La8Te [P-62m]; DFT (r2SCAN); La 5d orbital occupancy per atom: 2.3; occupied La 5d band centre relative to E_F: -0.91 eV; La 4f orbital occupancy per atom: 0.1; occupied La 4f band centre relative to E_F: -0.65 eV; Te 5s orbital occupancy per atom: 1.6; occupied Te 5s band centre relative to E_F: -12.07 eV
V(SO4)F [P-1]; r2SCAN+U; V 3d orbital occupancy per atom: 3.0; barycentre of the filled part of the V 3d band referenced to the valence band edge E_v: -2.44 eV; S 3p orbital occupancy per atom: 1.2; barycentre of the filled part of the S 3p band referenced to the valence band edge E_v: -7.90 eV; O 2p orbital occupancy per atom: 4.9; barycentre of the filled part of the O 2p band referenced to the valence band edge E_v: -4.58 eV
barium aluminum germanide (Ba3Al2Ge4) [C2/m]; DFT (r2SCAN); Ba 5p orbital occupancy per atom: 6.0; occupied Ba 5p band centre relative to E_F: -13.66 eV; Al 3p orbital occupancy per atom: 2.1; occupied Al 3p band centre relative to E_F: -3.67 eV; Ge 4s orbital occupancy per atom: 1.5; occupied Ge 4s band centre relative to E_F: -7.95 eV
calcium indium nitride (Ca2InN) [R-3m]; DFT (r2SCAN); In 5s orbital occupancy per atom: 1.5; occupied In 5s band centre relative to E_F: -4.78 eV; In 5p orbital occupancy per atom: 2.1; occupied In 5p band centre relative to E_F: -1.76 eV; N 2p orbital occupancy per atom: 4.9; occupied N 2p band centre relative to E_F: -1.52 eV
SbSe [C2/m]; r2SCAN+rVV10; Sb 5s orbital occupancy per atom: 1.8; occupied Sb 5s band centre relative to E_F: -9.27 eV; Sb 5p orbital occupancy per atom: 2.8; Se 4p orbital occupancy per atom: 4.4; occupied Se 4p band centre relative to E_F: -3.48 eV
strontium lanthanum arsenide (SrLa2As2) [P4/mbm]; r2SCAN+rVV10; La 5d orbital occupancy per atom: 2.1; La 4f orbital occupancy per atom: 0.2; occupied La 4f band centre relative to E_F: -1.73 eV; As 4s orbital occupancy per atom: 1.6; occupied As 4s band centre relative to E_F: -10.44 eV; As 4p orbital occupancy per atom: 4.0
BaGe(IO3)6 [R3]; DFT (r2SCAN); I 5p orbital occupancy per atom: 2.2; barycentre of the filled part of the I 5p band referenced to the valence band edge E_v: -5.07 eV; O 2p orbital occupancy per atom: 4.9; barycentre of the filled part of the O 2p band referenced to the valence band edge E_v: -2.35 eV
CaMg2BiP [P3m1]; r2SCAN+rVV10; Bi 6s orbital occupancy per atom: 1.8; barycentre of the filled part of the Bi 6s band referenced to the valence band edge E_v: -10.70 eV; Bi 6p orbital occupancy per atom: 5.0; barycentre of the filled part of the Bi 6p band referenced to the valence band edge E_v: -2.05 eV; P 3p orbital occupancy per atom: 5.0; barycentre of the filled part of the P 3p band referenced to the valence band edge E_v: -2.77 eV
lanthanum gold germanide (LaAu4Ge) [Cmcm]; DFT (r2SCAN); Ge 4s orbital occupancy per atom: 1.6; occupied Ge 4s band centre relative to E_F: -8.76 eV; Ge 4p orbital occupancy per atom: 3.1; occupied Ge 4p band centre relative to E_F: -3.64 eV
rubidium silver cerium fluoride (RbAgCeF6) [P312]; DFT (r2SCAN); Rb 4p orbital occupancy per atom: 6.0; barycentre of the filled part of the Rb 4p band referenced to the valence band edge E_v: -8.49 eV; Ag 4d orbital occupancy per atom: 9.9; barycentre of the filled part of the Ag 4d band referenced to the valence band edge E_v: -0.58 eV; Ce 5d orbital occupancy per atom: 1.2; barycentre of the filled part of the Ce 5d band referenced to the valence band edge E_v: -4.16 eV
gold scandium neptunium oxide (AuSc2NpO8) [C2/m]; DFT (r2SCAN); Np 5f orbital occupancy per atom: 3.5; barycentre of the filled part of the Np 5f band referenced to the valence band edge E_v: -2.69 eV; O 2p orbital occupancy per atom: 4.7; barycentre of the filled part of the O 2p band referenced to the valence band edge E_v: -2.76 eV
strontium scandium oxide (SrSc2O4) [C2/c]; DFT (r2SCAN); Sc 3d orbital occupancy per atom: 1.2; barycentre of the filled part of the Sc 3d band referenced to the valence band edge E_v: -2.18 eV; O 2p orbital occupancy per atom: 5.1; barycentre of the filled part of the O 2p band referenced to the valence band edge E_v: -1.63 eV
Sc4Zn3Sn [R-3m]; DFT (r2SCAN); Sc 3d orbital occupancy per atom: 2.1; occupied Sc 3d band centre relative to E_F: -1.65 eV; Zn 3d orbital occupancy per atom: 9.9; occupied Zn 3d band centre relative to E_F: -7.35 eV; Sn 5s orbital occupancy per atom: 1.4; occupied Sn 5s band centre relative to E_F: -8.11 eV
Cu6NbWTe8 [P-4m2]; r2SCAN+rVV10; Te 5s orbital occupancy per atom: 1.8; occupied Te 5s band centre relative to E_F: -12.49 eV; Te 5p orbital occupancy per atom: 4.4; occupied Te 5p band centre relative to E_F: -4.14 eV
CsRb2AsF6 [P21/c]; DFT (r2SCAN); Cs 5p orbital occupancy per atom: 5.9; barycentre of the filled part of the Cs 5p band referenced to the valence band edge E_v: -7.17 eV; Rb 4p orbital occupancy per atom: 6.0; barycentre of the filled part of the Rb 4p band referenced to the valence band edge E_v: -9.54 eV; As 4s orbital occupancy per atom: 1.8; barycentre of the filled part of the As 4s band referenced to the valence band edge E_v: -7.22 eV
C17H10FN3O2 [P-1]; r2SCAN+rVV10; N 2p orbital occupancy per atom: 3.1; barycentre of the filled part of the N 2p band referenced to the valence band edge E_v: -4.68 eV; F 2p orbital occupancy per atom: 5.3; barycentre of the filled part of the F 2p band referenced to the valence band edge E_v: -6.18 eV
V12Zn3Si [Pmmm]; DFT (r2SCAN); V 3d orbital occupancy per atom: 4.1; occupied V 3d band centre relative to E_F: -1.53 eV; Zn 3d orbital occupancy per atom: 9.9; occupied Zn 3d band centre relative to E_F: -7.33 eV; Si 3p orbital occupancy per atom: 3.2; occupied Si 3p band centre relative to E_F: -3.68 eV
silver gallium selenide (Ag3GaSe3) [P21/c]; DFT (r2SCAN); Ag 4d orbital occupancy per atom: 9.9; barycentre of the filled part of the Ag 4d band referenced to the valence band edge E_v: -3.53 eV; Ga 4s orbital occupancy per atom: 1.0; barycentre of the filled part of the Ga 4s band referenced to the valence band edge E_v: -7.33 eV; Ga 4p orbital occupancy per atom: 1.8; Se 4p orbital occupancy per atom: 4.7
Pd-Ag-Zn compound Pd8AgZn2 [C2/m]; DFT (r2SCAN); Pd 4d orbital occupancy per atom: 9.4; occupied Pd 4d band centre relative to E_F: -2.40 eV; Ag 4d orbital occupancy per atom: 9.8; occupied Ag 4d band centre relative to E_F: -4.26 eV; Zn 3d orbital occupancy per atom: 10; occupied Zn 3d band centre relative to E_F: -6.96 eV
NiPt5Zn2 [Pbam]; DFT (r2SCAN); Ni 3d orbital occupancy per atom: 8.7; occupied Ni 3d band centre relative to E_F: -1.94 eV; Pt 5d orbital occupancy per atom: 9.1; occupied Pt 5d band centre relative to E_F: -3.29 eV; Zn 3d orbital occupancy per atom: 10; occupied Zn 3d band centre relative to E_F: -7.15 eV
Ta-Mn-Ni compound Ta2Mn3Ni [R-3m]; DFT (r2SCAN); Ta 5d orbital occupancy per atom: 4.2; occupied Ta 5d band centre relative to E_F: -2.25 eV; Mn 3d orbital occupancy per atom: 5.7; occupied Mn 3d band centre relative to E_F: -2.86 eV; Ni 3d orbital occupancy per atom: 8.8; occupied Ni 3d band centre relative to E_F: -2.44 eV
CuC32N8Cl16 [C2/m]; r2SCAN+rVV10; Cl 3p orbital occupancy per atom: 5.0; barycentre of the filled part of the Cl 3p band referenced to the valence band edge E_v: -3.91 eV
Zr6C2NS3 [C2/m]; DFT (r2SCAN); S 3p orbital occupancy per atom: 4.7; occupied S 3p band centre relative to E_F: -5.37 eV
niobium chromium gallium carbide (NbCrGaC) [P-6m2]; DFT (r2SCAN); Ga 4p orbital occupancy per atom: 2.1; occupied Ga 4p band centre relative to E_F: -3.20 eV; C 2p orbital occupancy per atom: 3.2; occupied C 2p band centre relative to E_F: -4.61 eV